F/Si(100)-(2×1) (1 ML, one F per dimer atom), O atom (in CH2O2; bonded to H and C) of reacted HCOOH (inserted into a surface Si-Si bond), adsorption density 0.85 nm⁻² by r²SCAN on r²SCAN+rVV10 geometries (remark: other products may be lower) -> Bader charge of O (ground state) -1.21 e, Bader charge of O (with the core hole, counting its charge) -0.73 e, adsorbate's gain of Bader electrons with the core hole (which overstates the charge transfer) 0.25
breaking of the Si–F bond in Si(OH)3-F by aqueous OH⁻, plus 6 explicit H2O, etchant conc. 1 M, proceeding associatively by PBE0-D3(BJ)/SMD//B3LYP-D4 (remark: this method missed its lab check; the change with temperature is unreliable) -> log10 of the Eyring rate per bond in s⁻¹ (80 °C, 1 mol/L of etchant) 3.8
clean β-Mo2N(001) surface, etch step *Mo + *NH2 + HF(g) → *Mo-F + NH3(g) (HF turning NH2 into NH3; once the site has reacted with 2 HF), surface unit cell of 1.44 nm² by r²SCAN+rVV10 (remark: not checked against measurements; its electronic state is in doubt; r2SCAN+rVV10's magnetism here may be an artefact; the surface is metastable, as it has a lower form) -> reaction energy (from the separated reactants to the separated products) 0.35 eV
2H-WS2 (space group P6_3/mmc, #194), Cl atom occupying a S lattice site next to a Mo atom occupying a W lattice site, 2H polytype, at the measured lattice, charge +1, atom: Mo with 5 S at 2.39 to 2.40 Å and 1 Cl at 2.46 Å, part of the defect by r²SCAN ΔSCF (remark: such values missed their lab check, which had only other elements) -> core-level Mo 3d binding-energy shift (relative to Mo on W's site at charge 0) 0.64 eV, initial-state part of the Mo 3d shift (relative to Mo on W's site at charge 0) 0.68 eV, final-state (screening) part of the Mo 3d shift (relative to Mo on W's site at charge 0) -0.04 eV
SiHI2 adsorbed on Si-terminated MnP-type RhSi(011) (axes b < a < c) precovered with 4.4 CH2CHCH2 per nm², 1.58 nm² surface supercell by RPBE//rev-vdW-DF2 (remark: the same calculation in rev-vdW-DF2 missed its lab check on clean surfaces; the layer rearranges into a higher form than its reference, and a lower one may exist) -> formation energy (against HI(g), SiH4(g) and H2(g)) -0.37 eV
amorphous Ga-Zn oxide (Ga:Zn = 5:1), Ga atom (with a share of the trapped electrons; neighbours O at 1.86, 1.91 and 1.93 Å; nearest metal Ga at 2.54 Å; 3.04 Å from the defect) at interstitial H (charge -1; as a hydroxyl; nearest metals Ga at 2.3 Å, Ga at 2.3 Å, Zn at 3.0 Å, Ga at 3.0 Å and Ga at 3.1 Å) by LAK on r²SCAN geometries (remark: such values missed their lab check; a learned potential made the glass; the structure isn't a minimum in HSE06; metals trap two of the electrons) -> quadrupole coupling C_Q of ⁷¹Ga -19.5 MHz, field-gradient asymmetry η 0.38
bixbyite In2O3, Hg atom occupying an In lattice site, charge 0, spin 1/2, on the In site with 6 O at a mean 2.19 Å, about C2 symmetry, nucleus: In with 6 O at 2.13 to 2.23 Å, 2.21 Å from the atom with the most spin, mean of 2 alike by DD-PBE0 on HSE06 geometries (remark: the isotropic part lacks core polarization) -> isotropic ¹¹⁵In hyperfine coupling a -39.3 MHz, axial ¹¹⁵In hyperfine coupling b (A∥ = a + 2b) 1.17 MHz
α-Al2O3, La atom occupying an Al lattice site next to an Y atom occupying an Al lattice site, charge +2, spin 1, about C1 symmetry, nucleus: La with 10 O at 2.14 to 2.97 Å, part of the defect, 4.21 Å from the atom with the most spin by r²SCAN on HSE06 geometries -> net spin on the atom (in its Voronoi cell) 0.054 electrons
GaN(10-10) with each uppermost Ga singly capped by F and each uppermost N by H, at 2.0 adsorbed HF per nm², surface unit cell of 0.99 nm² by r²SCAN+rVV10 -> shift of the vacuum level from the unmodified surface (against the potential deep in the slab) 0.14 eV
amorphous As2Se3, one CO2 molecule, at one cell's lowest site, centred 3.07 Å from the nearest atom of the undisturbed glass, closest contact O to Se 3.29 Å, at rest by r²SCAN+rVV10 (remark: a learned potential made the glass) -> harmonic wavenumber of the guest with the glass held still (highest mode) 2390 cm-1, harmonic wavenumber of the guest with the glass held still (2nd highest mode) 1350 cm-1, harmonic wavenumber of the guest with the glass held still (3rd highest mode) 620 cm-1, harmonic wavenumber of the guest with the glass held still (4th highest mode) 600 cm-1, harmonic wavenumber of the guest with the glass held still (5th highest mode) 120 cm-1, harmonic wavenumber of the guest with the glass held still (6th highest mode) 100 cm-1
oxygen in place of carbon close to where SiO2 meets the polar surfaces of the 4H polytype of SiC, 6.2 Å inside 4H-SiC from interface 2, where its C face (000-1) meets SiO2, site bonded to 4 Si by HSE06 (remark: one site in one model; this method missed its lab check; includes rebonding) -> vertical level above valence band of 4H-SiC (charge +2 to +1) 2.57 eV, relaxation energy after the vertical transition (charge +2 to +1) 0.48 eV, vertical level above valence band of 4H-SiC (charge +1 to +2) 1.36 eV, relaxation energy after the vertical transition (charge +1 to +2) 0.72 eV, mass-weighted displacement ΔQ between the charge states (+2/+1) 2.5 amu^½ Å
SiC (space group P6_3mc, #186), lithium interstitial at the 90-degree C-core basal-plane Shockley partial, 4H polytype, Burgers vector 1/3⟨1-100⟩, line along ⟨11-20⟩, glide plane (0001), core structure: glide set, with the double-period reconstruction, one defect per 12.3 Å of line by HSE06 on r²SCAN geometries (remark: the same calculation in r2SCAN missed its lab check in Si) -> binding energy to the dislocation (positive if they attract, charge +1) 0.86 eV
the gas-phase protolysis TiI4 + HBr → TiBrI3 + HI by ωB97X-D3(BJ) -> reaction entropy at 298 K and 1 bar 13.9 J/(mol K), zero-point contribution to the reaction enthalpy -1.3 kJ/mol
ferroelectric orthorhombic HfO2, N atom occupying an O lattice site next to a N atom occupying an O lattice site, net charge +3, electron spin 1/2, host O sites with 3 bonds to Hf averaging 2.10 Å and 4 averaging 2.18 Å, symmetry close to C1 by PBEsol on HSE06 geometries (remark: the electron may be partly the host's own) -> net spin on all the Hf atoms 0.12 electrons, net spin on all the N atoms 0.71 electrons, net spin on all the O atoms 0.16 electrons
a-GaZnO (Ga:Zn = 1:2), Ga atom (bonded to 4 O; 3.43 Å from the defect) at interstitial H (charge -1; as a hydroxyl; nearest metals Zn at 2.4 Å, Zn at 2.4 Å, Ga at 2.5 Å, Zn at 2.9 Å and Zn at 3.1 Å) by HSE06 on r²SCAN geometries (remark: such values missed their lab check; a learned potential made the glass; metals trap two of the electrons, and in HSE06 such forms are almost never as stable as charge +1; includes a lasting rearrangement of the glass) -> quadrupole coupling C_Q of ⁷¹Ga -11.5 MHz
bare, unpassivated NiSi(010) (space group No. 62, Pnma setting, b shortest), surface Ni atom (bonded to 4 Si, and to N and Ta of the adsorbate; 0.4 Å above the adsorbate-free surface's top heavy atom) beside reacted Ta(NMe2)5 (split into C8H24N4Ta (on Ni and Si) and C2H6N (on Ni and Si)), adsorption density 0.44 nm⁻² by r²SCAN+rVV10 (remark: the thin slab distorts; the surface is metastable, as it has a lower form; other products may be lower) -> shortest bond length Ni-Si 2.30 Å, longest bond length Ni-Si 2.42 Å, bond length Ni-N (to the adsorbate) 2.09 Å, bond length Ni-Ta (to the adsorbate) 2.66 Å